First-principles data

Within transition-state theory on optB88-vdW//r²SCAN+rVV10, the reaction Ru(chd)(CO)3 → Ru(chd)(CO)3* (between the inhibitors; Ru(chd)(CO)3 = tricarbonyl(1,3-cyclohexadiene)ruthenium) at a full inhibitor layer of bis(dimethylamino)dimethylsilane (bound by SiMe2(NMe2)2 → SiC6H17N2* + ½ H2; 1.9 per nm²) on clean Ru(0001) surface (1.57 nm² supercell, gas pressure 10 Pa) (remark: not checked against measurements; from a constrained structure, not a true saddle; the inhibitors move aside, over an unknown barrier; the top may be a constrained point on the way into the layer; with estimated vibrations) is found to have a log10 of the net turnover frequency in s⁻¹ at 150 °C, neglecting competing reactions of -5.6, a log10 of the net turnover frequency in s⁻¹ at 250 °C, neglecting competing reactions of -4.9 and a log10 of the net turnover frequency in s⁻¹ at 350 °C, neglecting competing reactions of -4.6. The reaction SiPh(OMe)3 → C9H13O3Si* + H* (by C-H scission; SiPh(OMe)3 = trimethoxy(phenyl)silane) on bare W(110) (1.13 nm² cell, gas at 10 Pa) was studied in transition-state theory on r²SCAN+rVV10 (remark: this method missed its lab check on sticking probabilities; assumes that the H is carried off; crowded by its periodic images; with estimated vibrations), where its log10 of the net turnover frequency in s⁻¹ at 150 °C, neglecting competing reactions equals 3.2, its log10 of the net turnover frequency in s⁻¹ at 250 °C, neglecting competing reactions equals 4.2, its log10 of the net turnover frequency in s⁻¹ at 350 °C, neglecting competing reactions equals 4.2 and its log10 of the net turnover frequency in s⁻¹ at 450 °C, neglecting competing reactions equals 4.1. The reaction N-H* + Ru(EtCp)2 → N-Ru(EtCp)* + EtCpH (Ru(EtCp)2 = bis(ethylcyclopentadienyl)ruthenium) at a full inhibitor layer of benzoic acid (bound by PhCOOH + NH2* → C7H5O2* + NH3; 4.3 per nm²), less one molecule per cell, on amorphous Si₃N₄ surface with 4.3 NH₂ nm⁻² and 4.3 NH nm⁻² (1.16 nm² supercell, gas pressure 10 Pa) was studied in transition-state theory on optB88-vdW//r²SCAN+rVV10 (remark: not checked against measurements; from a constrained structure, not a true saddle; its edge-sharing tetrahedra may be unusually reactive; one patch of a glass that a learned potential made; the final products' energy is unknown; the slab has a lower form; with estimated vibrations), where its log10 of the net turnover frequency in s⁻¹ at 150 °C, neglecting competing reactions equals -52.5, its log10 of the net turnover frequency in s⁻¹ at 250 °C, neglecting competing reactions equals -42.8 and its log10 of the net turnover frequency in s⁻¹ at 350 °C, neglecting competing reactions equals -36.1. The reaction O-H* + Si3H8 → O-SiH(SiH3)2* + H2 on amorphous Al2O3 with 7.2 OH per nm² (1.11 nm² cell, gas at 10 Pa) was studied in transition-state theory on HSE06-D3(BJ)//r²SCAN+rVV10 (remark: r2SCAN+rVV10 missed its lab check on sticking probabilities; a higher saddle may lie on the way; includes a surface proton's move; one patch of a glass that a learned potential made; other bonds change too; the slab has a lower form), where its log10 of the net turnover frequency in s⁻¹ at 150 °C, neglecting competing reactions equals -1.1, its log10 of the net turnover frequency in s⁻¹ at 250 °C, neglecting competing reactions equals -1.2, its log10 of the net turnover frequency in s⁻¹ at 350 °C, neglecting competing reactions equals -1.3 and its log10 of the net turnover frequency in s⁻¹ at 450 °C, neglecting competing reactions equals -1.3. Within transition-state theory on HSE06-D3(BJ)//r²SCAN+rVV10, the reaction O-H* + Hf(NMe2)4 → O-Hf(NMe2)3* + HNMe2 (Hf(NMe2)4 = tetrakis(dimethylamido)hafnium) at a full inhibitor layer of 1,3-dimethylimidazol-2-ylidene (bound by IMe + H* → C5H9N2*; 0.7 per nm²) on amorphous SiO₂ surface with an OH density of 4.1 nm⁻² (1.45 nm² supercell, gas pressure 10 Pa) (remark: not checked against measurements; from a constrained structure, not a true saddle; one patch of a glass that a learned potential made; the slab has a lower form; with estimated vibrations) is found to have a log10 of the net turnover frequency in s⁻¹ at 150 °C, neglecting competing reactions of 1.6, a log10 of the net turnover frequency in s⁻¹ at 250 °C, neglecting competing reactions of 0.2 and a log10 of the net turnover frequency in s⁻¹ at 350 °C, neglecting competing reactions of -0.7. Within transition-state theory on optB88-vdW//r²SCAN+rVV10, the reaction C2H5O* + H2 → EtOH + H* at a full inhibitor layer of ethanol (bound by EtOH → C2H5O* + ½ H2; 6.7 per nm²) on bare TiN(100) surface (1.78 nm² supercell, gas pressure 10 Pa) (remark: r2SCAN+rVV10 missed its lab check on layers' densities and losses; with estimated vibrations) is found to have a log10 of the net turnover frequency in s⁻¹ at 150 °C, neglecting competing reactions of -18.8, a log10 of the net turnover frequency in s⁻¹ at 250 °C, neglecting competing reactions of -13.8, a log10 of the net turnover frequency in s⁻¹ at 350 °C, neglecting competing reactions of -10.4 and a log10 of the net turnover frequency in s⁻¹ at 450 °C, neglecting competing reactions of -8.0. The reaction aniline → NHPh* + H* (by N-H scission) on hydroxylated m-ZrO₂(-111), bridging OH coverage 4.5 nm⁻² (1.33 nm² supercell, gas pressure 10 Pa) was studied in transition-state theory on optB88-vdW//r²SCAN+rVV10 (remark: r2SCAN+rVV10 missed its lab check on sticking probabilities; includes a rearrangement of the surface; the product can fall back, so it assumes a further step that takes 1 s; with estimated vibrations), where its log10 of the net turnover frequency in s⁻¹ at 150 °C, neglecting competing reactions equals -9.9, its log10 of the net turnover frequency in s⁻¹ at 250 °C, neglecting competing reactions equals -8.1, its log10 of the net turnover frequency in s⁻¹ at 350 °C, neglecting competing reactions equals -7.9 and its log10 of the net turnover frequency in s⁻¹ at 450 °C, neglecting competing reactions equals -8.8. Within transition-state theory on HSE06-D3(BJ)//r²SCAN+rVV10, the reaction C4H9S* + H2O → BuSH + OH* at a full inhibitor layer of butanethiol (bound by BuSH + OH* → C4H9S* + H2O; 3.3 per nm²) on amorphous HfO₂ surface with an OH density of 6.7 nm⁻² (1.19 nm² supercell, gas pressure 10 Pa) (remark: r2SCAN+rVV10 missed its lab check on layers' densities and losses; an upper limit; from a constrained structure, not a true saddle; one patch of a glass that a learned potential made; with estimated vibrations) is found to have a log10 of the net turnover frequency in s⁻¹ at 150 °C, neglecting competing reactions of -2.4, a log10 of the net turnover frequency in s⁻¹ at 250 °C, neglecting competing reactions of -1.3, a log10 of the net turnover frequency in s⁻¹ at 350 °C, neglecting competing reactions of -0.6 and a log10 of the net turnover frequency in s⁻¹ at 450 °C, neglecting competing reactions of 0.0. The reaction Ru(tmm)(CO)3 → Ru(CO)3* + tmm* (Ru(tmm)(CO)3 = tricarbonyl(trimethylenemethane)ruthenium) at a full inhibitor layer of butanethiol (bound by BuSH → C4H9S* + ½ H2; 6.1 per nm²) on clean Cu(111) surface (1.48 nm² supercell, gas pressure 10 Pa) was studied in transition-state theory on optB88-vdW//r²SCAN+rVV10 (remark: not checked against measurements; a surface atom is drawn up, over an unknown barrier; from a constrained structure, not a true saddle; its electronic state is in doubt; the final products' energy is unknown; with estimated vibrations), where its log10 of the net turnover frequency in s⁻¹ at 150 °C, neglecting competing reactions equals -50.6, its log10 of the net turnover frequency in s⁻¹ at 250 °C, neglecting competing reactions equals -41.0 and its log10 of the net turnover frequency in s⁻¹ at 350 °C, neglecting competing reactions equals -34.5.